Simulation summary

Calculations on the (001) surface of PtU (#63) (slab thickness = 7.9 Å) with r²SCAN (remark: doubtful: it includes the strain energy of another functional's geometry) yield a surface energy of 1.2 J/m2.

With HSEsol, we obtain for GaHgTeI (#156) an electron effective mass of 0.13 m_e.

Calculations on the (001) surface of Au6RuHf2 (#12) (slab thickness = 18.5 Å) with HSE yield a density of states within about 0.2 eV of the Fermi level of 0.245 states/eV per atom.

With HSE, we obtain for durangite (AlNaAsO4F) a calculated smallest direct gap of 5.909 eV.

Calculations on Ag3Rh2Mg4 (#164) with r²SCAN yield a lattice constant a of 4.455 Å, a lattice constant c of 8.502 Å, a density of 7.121 g/cm³, a mean distance to the nearest neighbour of 2.731 Å and a shortest distance between two atoms of 2.718 Å.

Calculations on a substitutional cadmium impurity at the bismuth site in BiLa2O2 (#139) (1 of 5 replaced) with HSE12s yield a density of states within about 0.4 eV of the Fermi level of 0.194 states/eV per atom.

With r²SCAN, we obtain for LaAu2Zn2 (I4/mmm) a lattice constant a of 4.153 Å, a lattice constant c of 12.10 Å, a density of 10.56 g/cm³, a mean distance to the nearest neighbour of 2.755 Å and a shortest distance between two atoms of 2.629 Å.

With r²SCAN, we obtain for PdEuGe3 (#107) a magnetic moment of 1.4 μB/atom.

With HSE, we obtain for a substitutional mercury impurity at the silver site in BiAgF5 (#15) (1 of 4 replaced) a substitution energy of -1.2 eV.

Calculations on Cl substituting for S (site 1 of 3) in wurtzite-stannite Cu2ZnGeS4 (Pmn21) (1 in 16) with SOGGA11 (remark: doubtful: it includes the strain energy of another functional's geometry) yield a substitution energy of 1.2 eV.

Calculations on InAl4P3Sb2 (#44) with r2SCAN+rVV10 (remark: doubtful: it includes the strain energy of another functional's geometry) yield a formation energy of -0.4 eV/atom.

With r2SCAN+SOC, we obtain for the (11-20) surface of MoTa2Ti6 (#147) (slab thickness = 15.7 Å) (remark: doubtful: it includes the strain energy of another functional's geometry) a surface energy of 2.2 J/m2.

With N12, we obtain for the (010) surface of Zn2MgSSe2 (#44) (slab thickness = 10.0 Å) an electron affinity of 3.5 eV.

With HSE, we obtain for the (100) surface of Cd3Se2Te (Imm2) (13.2 Å film) a mean distance to the nearest neighbour of 2.653 Å, a distance between the film's outermost nuclei of 11.82 Å and a shortest distance between two atoms of 2.587 Å.

With HSE, we obtain for the (100) surface of Sn3Ru4Sc (#139) (slab thickness = 4.5 Å) a work function of 4.6 eV.

Calculations on the (001) surface of RbAuBr4 (rubidium tetrabromoaurate(III)) (#14) (slab thickness = 8.7 Å) with PET-MAD-S 1.6 (machine-learned potential) yield a surface energy of 0.1 J/m2.